First-principles data

[DFT-HSE06] HfO2 (Pca21), Mg on Hf's site next to a vacancy of O, charge -1, spin 1/2, on the O site with 3 Hf at a mean 2.10 Å, about C1 symmetry, nucleus: O with 3 Hf at 2.06 to 2.15 Å and 1 Mg at 2.47 Å, 4.18 Å from the atom with the most spin (remark: the electron may be partly the host's own): ¹⁷O A-tensor eigenvalue of smallest magnitude = -13.1 MHz, ¹⁷O principal hyperfine coupling constant (middle by magnitude) = -13.2 MHz, ¹⁷O principal hyperfine coupling constant (largest in magnitude) = -18.3 MHz, core-polarization contribution to the ¹⁷O isotropic hyperfine coupling constant = 1.08 MHz
[DFT-HSE06] HfZrO4 (Pc), Mg on Hf's site next to interstitial H, polar orthorhombic phase, Hf and Zr in alternate (001) planes, charge 0, spin 1/2, about C1 symmetry, nucleus: O with 1 Mg at 2.10 Å, 1 Hf at 2.27 Å and 1 Zr at 2.27 Å, with the most spin (remark: this charge is never the stable one): ¹⁷O A-tensor eigenvalue of smallest magnitude = 78.2 MHz, ¹⁷O principal hyperfine coupling constant (middle by magnitude) = 79.7 MHz, ¹⁷O principal hyperfine coupling constant (largest in magnitude) = -298 MHz, core-polarization contribution to the ¹⁷O isotropic hyperfine coupling constant = 107 MHz
[DFT-HSE06] α-aluminum oxide, silicon–germanium complex (Si_Al–Ge_Al), charge -1, spin 1/2, about C3 symmetry, nucleus: O with 4 Al at 1.87 to 1.99 Å, 2.81 Å from the atom with the most spin, mean of 3 alike (remark: this charge is never the stable one): ¹⁷O A-tensor eigenvalue of smallest magnitude = -49.3 MHz, ¹⁷O principal hyperfine coupling constant (middle by magnitude) = -49.3 MHz, ¹⁷O principal hyperfine coupling constant (largest in magnitude) = -66.6 MHz, core-polarization contribution to the ¹⁷O isotropic hyperfine coupling constant = 3.71 MHz
[DFT-HSE06] monoclinic zirconium dioxide (P2_1/c), calcium replacing zirconium (Ca_Zr), charge -1, spin 1/2, about C1 symmetry, nucleus: O with 3 Zr at 2.05 to 2.22 Å, 2.68 Å from the atom with the most spin (remark: this charge is never the stable one): ¹⁷O A-tensor eigenvalue of smallest magnitude = -1.80 MHz, ¹⁷O principal hyperfine coupling constant (middle by magnitude) = -2.25 MHz, ¹⁷O principal hyperfine coupling constant (largest in magnitude) = -31.6 MHz, core-polarization contribution to the ¹⁷O isotropic hyperfine coupling constant = 8.28 MHz
[DFT-HSE06] α-quartz silicon dioxide (P3_221), interstitial potassium atom (K_i), charge 0, spin 1/2, about C1 symmetry, nucleus: O with 2 Si at 1.60 to 1.62 Å, 3.32 Å from the atom with the most spin (remark: this charge is never the stable one): ¹⁷O A-tensor eigenvalue of smallest magnitude = -6.66 MHz, ¹⁷O principal hyperfine coupling constant (middle by magnitude) = -6.70 MHz, ¹⁷O principal hyperfine coupling constant (largest in magnitude) = -9.03 MHz, core-polarization contribution to the ¹⁷O isotropic hyperfine coupling constant = 0.27 MHz
[DFT-HSE06] rutile germania, silicon–gallium complex (Si_Ge–Ga_Ge), charge +1, spin 1, about Cs symmetry, nucleus: O with 1 Si at 1.83 Å and 2 Ge at 1.92 Å, 4.86 Å from the atom with the most spin, mean of 2 alike: ¹⁷O A-tensor eigenvalue of smallest magnitude = -0.09 MHz, ¹⁷O principal hyperfine coupling constant (middle by magnitude) = 0.16 MHz, ¹⁷O principal hyperfine coupling constant (largest in magnitude) = -15.6 MHz, core-polarization contribution to the ¹⁷O isotropic hyperfine coupling constant = 4.29 MHz
[DFT-HSE06] A-lanthana, hydrogen–yttrium complex (H_i–Y_La), charge 0, spin 1/2, about Cs symmetry, nucleus: O with 4 La at 2.36 to 2.44 Å and 1 H at 2.45 Å, 2.45 Å from the atom with the most spin, mean of 2 alike (remark: this charge is never the stable one): ¹⁷O A-tensor eigenvalue of smallest magnitude = -1.84 MHz, ¹⁷O principal hyperfine coupling constant (middle by magnitude) = -1.92 MHz, ¹⁷O principal hyperfine coupling constant (largest in magnitude) = -32.7 MHz, core-polarization contribution to the ¹⁷O isotropic hyperfine coupling constant = 8.78 MHz
[DFT-HSE06] bixbyite yttria, hydrogen–fluorine complex (H_i–F_O), charge -1, spin 1/2, about C1 symmetry, nucleus: O with 4 Y at 2.22 to 2.28 Å, 4.02 Å from the atom with the most spin: ¹⁷O A-tensor eigenvalue of smallest magnitude = -11.6 MHz, ¹⁷O principal hyperfine coupling constant (middle by magnitude) = -12.0 MHz, ¹⁷O principal hyperfine coupling constant (largest in magnitude) = -22.3 MHz, core-polarization contribution to the ¹⁷O isotropic hyperfine coupling constant = 2.19 MHz
[DFT-HSE06] MgO (Fm-3m), Li on Mg's site next to Ti on Mg's site, charge 0, spin 1/2, about Cs symmetry, nucleus: O with 1 Ti at 1.97 Å, 4 Mg at 2.08 to 2.18 Å and 1 Li at 2.24 Å, 1.97 Å from the atom with the most spin: ¹⁷O A-tensor eigenvalue of smallest magnitude = 2.12 MHz, ¹⁷O principal hyperfine coupling constant (middle by magnitude) = 3.25 MHz, ¹⁷O principal hyperfine coupling constant (largest in magnitude) = 3.57 MHz, core-polarization contribution to the ¹⁷O isotropic hyperfine coupling constant = -2.08 MHz
[DFT-HSE06] wurtzite ZnO (P63mc), Li on Zn's site next to S on O's site, charge 0, spin 1/2, about Cs symmetry, nucleus: O with 4 Zn at 1.95 to 1.99 Å, 3.34 Å from the atom with the most spin, mean of 2 alike (remark: this charge is never the stable one): ¹⁷O A-tensor eigenvalue of smallest magnitude = 0.40 MHz, ¹⁷O principal hyperfine coupling constant (middle by magnitude) = 0.45 MHz, ¹⁷O principal hyperfine coupling constant (largest in magnitude) = -19.2 MHz, core-polarization contribution to the ¹⁷O isotropic hyperfine coupling constant = 5.63 MHz
[DFT-HSE06] hafnium orthosilicate (I4_1/amd), hydrogen–silicon complex (H_i–Si_Hf), charge 0, spin 1/2, about C1 symmetry, nucleus: O with 1 H at 0.98 Å, 1 Si at 1.64 Å and 1 Hf at 2.28 Å, 2.87 Å from the atom with the most spin (remark: this charge is never the stable one): ¹⁷O A-tensor eigenvalue of smallest magnitude = -34.0 MHz, ¹⁷O principal hyperfine coupling constant (middle by magnitude) = -34.6 MHz, ¹⁷O principal hyperfine coupling constant (largest in magnitude) = -48.7 MHz, core-polarization contribution to the ¹⁷O isotropic hyperfine coupling constant = 2.91 MHz
[DFT-HSE06] ZrSiO4 (I41/amd), vacancy of O, charge +1, spin 1/2, about Cs symmetry, nucleus: O with 1 Si at 1.61 Å and 2 Zr at 2.23 to 2.24 Å, 1.61 Å from the atom with the most spin (remark: this charge is never the stable one): ¹⁷O A-tensor eigenvalue of smallest magnitude = -35.6 MHz, ¹⁷O principal hyperfine coupling constant (middle by magnitude) = -36.8 MHz, ¹⁷O principal hyperfine coupling constant (largest in magnitude) = -76.8 MHz, core-polarization contribution to the ¹⁷O isotropic hyperfine coupling constant = 9.93 MHz
[DFT-HSE06] IGZO (P2/m), nitrogen–nitrogen complex (N_O–N_O), Ga and Zn ordered in rows, charge -1, spin 1/2, on the O site with 2 Ga and 2 Zn at a mean 2.03 Å and the O site with 2 Ga and 2 Zn at a mean 2.03 Å, about C1 symmetry, nucleus: O with 2 Ga at 1.87 to 2.19 Å and 2 Zn at 1.97 Å, 2.77 Å from the atom with the most spin: ¹⁷O A-tensor eigenvalue of smallest magnitude = -7.97 MHz, ¹⁷O principal hyperfine coupling constant (middle by magnitude) = -8.18 MHz, ¹⁷O principal hyperfine coupling constant (largest in magnitude) = -24.9 MHz, core-polarization contribution to the ¹⁷O isotropic hyperfine coupling constant = 4.25 MHz
[DFT-HSE06] monoclinic gallium(III) oxide, silicon–iron complex (Si_Ga–Fe_Ga), charge +1, spin 5/2, on the Ga site with 4 O at a mean 1.84 Å and the Ga site with 6 O at a mean 2.00 Å, about Cs symmetry, nucleus: O with 2 Ga at 1.84 Å and 1 Fe at 1.96 Å, 1.96 Å from the atom with the most spin: ¹⁷O A-tensor eigenvalue of smallest magnitude = -12.8 MHz, ¹⁷O principal hyperfine coupling constant (middle by magnitude) = -15.8 MHz, ¹⁷O principal hyperfine coupling constant (largest in magnitude) = -20.4 MHz, core-polarization contribution to the ¹⁷O isotropic hyperfine coupling constant = 2.85 MHz